Computed values

crystal & system & theory & remark & result \\
\hline
Ti(C₆H₆)₂* dissociation to Ti(C₆H₆)* and C₆H₆* on the silicon-terminated (021) surface of C49-phase TiSi₂ (a < c < b setting) & - & rev-vdW-DF2 & this method missed its lab check; the path may rise further; only an estimate, as no saddle converged & activation energy from the adsorbed reactant 0.21 eV; apparent activation energy relative to the gas-phase reactant -0.68 eV \\
isolated slab with 3 metal-atom layers built from bulk ferroelectric Pca21 HfO₂ in the (001) orientation & 2 adsorbed H₂O per face in a 26 Å² cell, negative face given 1 H⁺ taken from the positive face, polar direction c & HSE06 on r2SCAN+rVV10 geometries & not checked against measurements; the bare film is only metastable; sensitive to the arrangement of H & IP − IP_bare (each from the bulk valence band edge and averaged over both faces) -1.80 eV \\
Si₂H₆* → 2 SiH₃* on (CH₃)₃CN-precovered Mo(110) (1.7 (CH₃)₃CN/nm²) & cell cross-section 1.75 nm^2 & RPBE//rev-vdW-DF2 & the path may rise further; only an estimate, as no saddle converged; further bonds break past the saddle & apparent activation energy relative to the gas-phase reactant 1.26 eV \\
hydroxylated anatase TiO₂(001) slab with 4.7 terminally bound OH per nm² of surface & Ti atom (in HI2OTi; bonded to O and 2 I, and to 2 O of the surface) of the adsorbed product of the step O-TiI3* + H2O → O-TiI2(OH)* + HI (earlier: TiI4 binds at O-H and loses I as HI), adsorbed at a surface density of 0.78 × 10¹⁴ per cm² & r2SCAN on r2SCAN+rVV10 geometries & the real surface's full reconstruction is left out; the product may have lower forms & Ti Bader charge (ground state) 2.08 e; Bader charge on core-ionised Ti, counting the hole's positive charge 1.79 e; adsorbate's uptake of Bader electrons in response to core ionisation (overstates the charge transfer) 0.52 \\
cyclo[CH2CHCHCHCHCH] adsorbed on Ru(0001) precovered with 3.9 CO per nm² & cell cross-section 1.02 nm^2 & r2SCAN+rVV10//rev-vdW-DF2 & the same calculation in rev-vdW-DF2 missed its lab check on clean surfaces & formation energy referenced to gas-phase CH₄ and H₂ 4.44 eV; adsorption energy relative to that on the clean surface (positive = destabilized) 0.03 eV \\
Al(CH₃)₂Cl on Al/Cu-terminated θ-CuAl₂(101) & - & r2SCAN+rVV10//rev-vdW-DF2 & the same calculation in rev-vdW-DF2 missed its lab check on binding energies & ΔG_ads (harmonic approximation, 200 °C, 10 Pa) -0.20 eV; ΔG_ads (harmonic approximation, 300 °C, 10 Pa) 0.06 eV; ΔG_ads (harmonic approximation, 400 °C, 10 Pa) 0.31 eV \\
HF₂⁻-induced splitting of SnF₃-OSn(OH)₃ (SnO₂ model cluster) at its Sn–O bond under aqueous conditions & microsolvated by 3 additional H2O, etchant at 1 M, associative route (new group binds the metal first), not the lowest identified & LC-ωPBE-D3(BJ)/SMD//B3LYP-D4 & this method missed its lab check; the metal has fewer neighbors than in many solids, so may react far more easily than its film; the metal may hold too few waters; ωB97M-V's barriers on metals are below measured ones; forms with a further bridge, which can be much lower, were left out & ΔG‡(25 °C, largest rise from reactants or any earlier minimum) 86.3 kJ/mol \\
amorphous In-Ga-Zn oxide (In:Ga:Zn = 2:3:1) & O atom (bonded to 1 In and 2 Ga; 3.20 Å from the defect) at an O vacancy (charge 0; the missing O was bonded to 1 In and 2 Ga; nearest metals Ga at 1.6 Å, Ga at 1.6 Å, In at 2.3 Å, Ga at 3.5 Å and Ga at 3.8 Å) & LAK on r2SCAN geometries & such values missed their lab check; a learned potential made the glass & ¹⁷O NMR quadrupolar coupling parameter C_Q 5.92 MHz \\